First-principles data

With r²SCAN+rVV10, we obtain for Ba3Ge2Sb2 (space group Immm, no. 71) a Ge–Ge nearest-neighbor distance of 2.62 Å, a closest Ge–Sb contact distance of 2.86 Å, a closest Ba–Ge contact distance of 3.35 Å and a closest Ba–Sb contact distance of 3.60 Å.